Simulation summary

## hexagonal Na3La9O3(BO3)8 (space group P-62m)
DFT (r2SCAN) results
isochoric specific heat at 298 K: 0.449 J/(g K)

## CuO (space group I4/m)
DFT (r2SCAN) results
mean phonon frequency (Cu): 209 cm-1
mean phonon frequency (O): 428 cm-1

## monoclinic lanthanum hafnate (space group P21)
DFT (r2SCAN) results
computed least direct gap with spin-orbit coupling: 4.82 eV

## tetragonal ammonium tetrafluoroaluminate (space group P42/mbc)
r²SCAN+rVV10 results
mean on site force constant (N): 1047 N/m
mean on site force constant (H): 263 N/m
mean on site force constant (Al): 407 N/m
mean on site force constant (F): 157 N/m